First-principles data

According to PET-OMat-S (machine-learned potential), Ni3Sn-type Ti₃In has a formation energy of -0.14 eV atom⁻¹.
According to RPBE, TaVN in P3m1 has a formation energy of -0.73 eV atom⁻¹.